[r2SCAN+rVV10] PtH2I6 [#15]: mean Bader effective charge QB of Pt = 0.09 e, mean Bader effective charge QB of H = -0.03 e, mean Bader effective charge QB of I = -0.01 e
[r2SCAN+U] CeInSn2Br8 [P2/m]: number of 5d electrons per cerium atom in filled states = 1.6, number of 4f electrons per cerium atom in filled states = 1.2, Ce 4f-band center vs. VBM (occupied states) = -0.53 eV, number of 5s electrons per indium atom in filled states = 1.9, In 5s-band center vs. VBM (occupied states) = -2.39 eV, number of 5p electrons per indium atom in filled states = 0.8
[r2SCAN] FeAl2 [#62]: d ln μ/d ln V of the magnetic moment μ = 2.38, incompressibility K = 114 GPa
[r2SCAN] Zr(C2O4)(OH)2 [C2/c]: effective mass mn* for electrons 9° away from [10−1] = 1.9 m_0, effective mass mn* for electrons 29° away from [101] = 3.7 m_0, electron mass parallel to the b-axis = 4.5 m_0
[r2SCAN] ZnInSnS4 [Imma]: unsigned quadrupole coupling constant (QCC) of In = 21.1 MHz, maximum indium nuclear quadrupole resonance (NQR) frequency = 3.36 MHz, electric field gradient Vzz at Sn = 0.67 ×10²¹ V/m², EFG asymmetry (Sn) = 0.05
[r2SCAN] SrCo2Al9 [#191]: ratio of absorption cross-section to particle volume for a small sphere suspended in water at wavelengths of 400 to 700 nm = 9.8 μm²/μm³, ratio of absorption cross-section to particle volume for a small sphere suspended in water at wavelengths of 700 to 1350 nm = 2.7 μm²/μm³
[r2SCAN+rVV10] OsI2Cl8 [C2/m]: magnetic moment = 0.00 μB per atom
[r2SCAN] Cr3FeAl2 [P4mm]: spectral reflectance R(λ) at 450 nm = 51 %, spectral reflectance R(λ) at 550 nm = 51 %, spectral reflectance R(λ) at 633 nm = 51 %, spectral reflectance R(λ) at 650 nm = 50 %
[r2SCAN+rVV10] CaNbRh [#129]: orbital-resolved DOS at EF for Ca 3d (eV⁻¹ per Ca atom) = 0.48, orbital-resolved DOS at EF for Nb 4d (eV⁻¹ per Nb atom) = 0.51, orbital-resolved DOS at EF for Rh 4d (eV⁻¹ per Rh atom) = 0.25
[r2SCAN] MnCoAl2 [I4/mmm]: interband part of Im ε(ω) at a photon energy of 0.5 eV = 36, interband part of Im ε(ω) at a photon energy of 0.75 eV = 25, interband part of Im ε(ω) at a photon energy of 1 eV = 19, interband part of Im ε(ω) at a photon energy of 1.25 eV = 21, interband part of Im ε(ω) at a photon energy of 1.5 eV = 25, interband part of Im ε(ω) at a photon energy of 2 eV = 30
[r2SCAN+rVV10 shifted to the HSE06 gap] CsKMoSe4 [#11]: refractive index n for 589 nm light polarised at 11° to the c axis = 3.10, index of refraction at 589 nm along a principal axis tilted 28° from a = 3.46, nb(589 nm) = 3.58
[r2SCAN+U] CuMn2CrO6 [#1]: saturation magnetization = 1.06 T
[r2SCAN] BaAg2P2 [#139]: D(EF) = 0.14 per eV per atom
[r2SCAN+rVV10] Sm6NiBr10 [#2]: electron DOS effective mass = 0.98 m_0, conduction band effective density of states Nc at 300 K = 2.5e+19 cm^-3, ΔE to next CB = 0.12 eV, hole mass = 1.6 m_0, hole density-of-states effective mass = 2.2 m_0, valence band effective density of states Nv at 300 K = 8.4e+19 cm^-3
[r2SCAN] Zr2Fe2Al [#65]: CIE 1976 lightness = 81, CIE 1976 a* coordinate = -2, CIELAB b* = 5, chroma in the CIE L*a*b* colour space = 5
[r2SCAN] La5In2Ga [Pbam]: elastic shear modulus = 21.8 GPa, Young's modulus (Y) = 55.9 GPa, Poisson ratio (ν) = 0.28, mass density = 6.48 g/cc, incompressibility K = 41.2 GPa, A^U = 0.51
[r2SCAN] Ba4GeN4 [P-1]: electron band mass = 1.00 m_0
[r2SCAN] Ca4Sb6O19 [#197]: rate of change of the band gap with pressure = 56.8 meV/GPa, calculated band-gap deformation potential dE_g/d ln V = -6.29 eV, calculated hydrostatic deformation potential of the lowest direct gap (dE/d ln V) = -6.29 eV, incompressibility K = 111 GPa
[r2SCAN+U] LiTl2UCl6 [P21/c]: number of 6s electrons per thallium atom in filled states = 2.0, Tl 6s-band center vs. VBM (occupied states) = -5.29 eV, number of 6p electrons per thallium atom in filled states = 0.6, number of 6d electrons per uranium atom in filled states = 1.7, number of 5f electrons per uranium atom in filled states = 3.2, U 5f-band center vs. VBM (occupied states) = -0.09 eV
[r2SCAN+U] Nd2Mo2O7 [#88]: magnetic moment at the molybdenum sites with 4f moments omitted = 1.17 μB
[r2SCAN] NaTl3F6 [#225]: mean Bader effective charge QB of Na = 0.90 e, mean Bader effective charge QB of Tl = 1.23 e, mean Bader effective charge QB of F = -0.76 e
[r2SCAN+U] Fe9Al15O32 [#5]: distance between the nearest aluminum and oxygen atoms = 1.90 Å, distance between the nearest iron and oxygen atoms = 1.97 Å
[r2SCAN+U] LiBaCrF6 [P21/c]: bulk elastic modulus = 41 GPa
[r2SCAN] Ba3Fe3N5 [#2]: mean Bader effective charge QB of Ba = 1.36 e, mean Bader effective charge QB of Fe = 1.12 e, mean Bader effective charge QB of N = -1.49 e
[r2SCAN] Na5Er4Si4O16F [#82]: bulk elastic modulus = 123 GPa
[r2SCAN+rVV10] Fr2ThBr6 [#225]: average Bader volume per Fr atom = 43.8 Å³, average Bader volume per Th atom = 20.8 Å³, average Bader volume per Br atom = 40.3 Å³
[r2SCAN+rVV10] Ba2Sn3Bi4 [P-1]: C11 = 67.3 GPa, C12 = 31.6 GPa, C13 = 25.5 GPa, C22 = 63.3 GPa, C23 = 26.6 GPa, C33 = 39.3 GPa
[r2SCAN+rVV10] C10H8CdN6S2 [#64]: mean Bader effective charge QB of Cd = 1.32 e, mean Bader effective charge QB of C = 0.55 e, mean Bader effective charge QB of N = -1.37 e, mean Bader effective charge QB of H = 0.12 e, mean Bader effective charge QB of S = 0.22 e
[r2SCAN+rVV10] Ba2SbO2SI [#11]: mh* at 10° from [10−1] = 1.0 m_0, mh* at 8° from [101] = 3.3 m_0, b-axis hole effective mass = 5.3 m_0
[r2SCAN] Ba2MgPd3Sn4 [#115]: CIE 1976 lightness = 78, CIE 1976 a* coordinate = 0.00, CIELAB b* = 27, chroma in the CIE L*a*b* colour space = 27
[r2SCAN] Ba3YB24 [#123]: spectral reflectance R(λ) at 450 nm = 30 %, spectral reflectance R(λ) at 550 nm = 27 %, spectral reflectance R(λ) at 633 nm = 23 %, spectral reflectance R(λ) at 650 nm = 22 %
[r2SCAN] Pt4Zn5Ga2 [#10]: heat of formation = -0.48 eV atom⁻¹